First-principles data

When ScBi₂SeS₃Cl (space group No. 8) is calculated with r2SCAN (remark: doubtful: it includes the strain energy of another functional's geometry), the mixing energy relative to ScBi₂S₄Cl and ScBi₂Se₄Cl in the C2/m structure is -3.154 meV/atom.